Fe on Ga's site next to Zn on Ga's site in wurtzite GaN (P63mc) (charge 0, spin 2, about C1 symmetry, nucleus: Ga with 4 N at 1.94 to 1.99 Å, 3.19 Å from the atom with the most spin) was studied in DD-PBE0 on HSE06 geometries, where its CQ(⁶⁹Ga) equals 13.9 MHz and its N↑ − N↓ in the atom's Voronoi cell equals 0.005 electrons.